Simulation summary

KCu2Te2 (space group I4/mmm) by DFT-PBEsol -> magnetization M 0.00 μB per atom
BaCu2O4 (space group I41/a, no. 88) by DFT (r2SCAN) -> magnetization M 0.00 μB per atom
CuBSeS (space group I212121, no. 24) by DFT (r2SCAN) -> magnetization M 0.00 μB per atom
Li3VS4 (space group P-43m) by r2SCAN+rVV10 -> magnetization M 0.00 μB per atom
Ce3Nd2O9 (space group I-4m2, no. 119) by DFT (r2SCAN) (remark: 4f moments left out) -> magnetization M 0.00 μB per atom
KNa2B3O6 (space group C2/c, no. 15) by DFT (r2SCAN) -> magnetization M 0.00 μB per atom
YInO3 (space group R-3, no. 148) by hybrid DFT (HSE06) -> magnetization M 0.00 μB per atom
A15 Ta3Ge by DFT (r2SCAN) -> magnetization M 0.00 μB per atom